DFT results

formula & symmetry & case & theory & computed bandgap energy [eV] \\
\hline
monoclinic Nb2WMo2 & C2/m & uniaxial strain ε = +2.4% along [010] & PBEsol & 0.00 \\
orthorhombic La2Ag3Cu3Al4 & Amm2 & uniaxial strain ε = +1.6% along [010] & LAK & 0.00 \\